Simulation summary

Calculations on the (100) surface of Cu2SiS3 (Cmc21) (10.8 Å film) with DFT-PBEsol yield an ionization potential of 5.2 eV.
Calculations on Ga2InP3 (100) (C2/m) (6.0 Å slab) with MS-B86bl yield an ionization potential of 4.6 eV.
Calculations on neutral Sn_Cu in a sheet of SnCu2Br6 (cell size N_atoms = 36) with HISS yield an ionization potential of 5.5 eV.
With DFT-PBEsol, we obtain for ZnHg3Te4 (11-20) (R3m) (4.5 Å slab) an ionization potential of 5.1 eV.
Calculations on Ag2BaSiSe2Te2 (100) (C2) (3.7 Å slab) with TASK yield an ionization potential of 5.4 eV.
With DFT-PBEsol, we obtain for the (010) surface of AuTe2Cl (Cm) (4.0 Å film) an ionization potential of 5.4 eV.
With HISS, we obtain for CrRbSe2 (11-20) (R-3m) (7.6 Å slab) an ionization potential of 4.4 eV.
With HISS, we obtain for Ba4SSe3 (11-20) (R-3m) (11.5 Å slab) an ionization potential of 4.5 eV.
Calculations on Li2RbF3 (100) (I4/mmm) (7.7 Å slab) with DFT-HSE06 yield an ionization potential of 8.3 eV.
With MS1, we obtain for a sheet of YInI6 (C2) (3 layers) an ionization potential of 6.7 eV.
With mBEEF, we obtain for BaLi4As2 (10-11) (R-3m) (11.4 Å slab) an ionization potential of 3.3 eV.
With optB88-vdW, we obtain for the (010) surface of Li5NBr2 (Immm) (12.0 Å film) an ionization potential of 3.5 eV.
With DFT-r2SCAN, we obtain for Al2InNAs2 (11-20) (P3m1) (5.8 Å slab) an ionization potential of 5.3 eV.
With DFT-HSE06, we obtain for Sn2Pb2S3Te (100) (P-1) (20.7 Å slab) (remark: doubtful: the cells may differ in a second way, such as a distortion that only some of them made, so their differences needn't come from the stated change) an ionization potential of 4.6 eV.
With DFT-r2SCAN, we obtain for a (10-11) film of ZrGe2O6 (about 12 Å thick (on the ordered crystal's own axes)) an ionization potential of 7.4 eV.
Calculations on Sr5N2Se2 (110) (C2/m) (9.2 Å slab) with DFT-PBEsol yield an ionization potential of 3.6 eV.
Calculations on the (100) surface plane of FeAsO4 (ferric arsenate) (Pmn2_1) (8.7 Å slab) with DFT-HSE06 (remark: not the ground state) yield an ionization potential of 8.9 eV.
Calculations on Ga2BN2P (100) (Imm2) (9.6 Å slab) with r2SCAN+rVV10 yield an ionization potential of 5.6 eV.
With HSE12, we obtain for an ultrathin sheet of Ti2Hf3S5Se5 (Cm) (1 ML) an ionization potential of 6.3 eV.
Calculations on the (110) surface of Zn2OS (I-42d) (3.5 Å film) with DFT-HSE06 yield an ionization potential of 7.1 eV.
With rVV10, we obtain for an ultrathin sheet of PtVSe4 (C2/m) (layer count 2) an ionization potential of 5.1 eV.
With rVV10, we obtain for an ultrathin sheet of Zr4S7Se (Cm) (layer count 3) an ionization potential of 6.4 eV.
Calculations on SnGe4S2Se3 (11-20) (R3m) (7.8 Å slab) with DFT (LDA) (remark: doubtful: the cells may differ in a second way, such as a distortion that only some of them made, so their differences needn't come from the stated change) yield an ionization potential of 5.0 eV.
With DFT-HSE06, we obtain for ZnCd3S3Te (11-20) (P3m1) (8.3 Å slab) an ionization potential of 6.1 eV.